Ag$_{3}$SbF$_{8}$ in C222
functional: r2SCAN+rVV10
electron effective mass m*: 0.71 mₑ

PdAgF$_{3}$ in P2$_{1}$/m
functional: r2SCAN
electron effective mass m*: 1.90 mₑ

SrCrAs$_{2}$O$_{8}$ in C2/m
functional: r2SCAN+U
electron effective mass m*: 3.50 mₑ

WNiO$_{4}$ in P2$_{1}$/c
functional: r2SCAN+U
electron effective mass m*: 0.64 mₑ

BaGeV2O8 in P-3
functional: r2SCAN
electron effective mass m*: 3.10 mₑ

ReCr$_{2}$O$_{6}$ in P4$_{2}$/mnm
functional: r2SCAN+U
electron effective mass m*: 1.20 mₑ

C$_{8}$H$_{11}$NO$_{2}$S in P-1
functional: r2SCAN+rVV10
electron effective mass m*: 3.70 mₑ

C$_{30}$H$_{28}$Cl$_{2}$N$_{4}$O$_{2}$Pt in P-1
functional: r2SCAN+rVV10
electron effective mass m*: 8.90 mₑ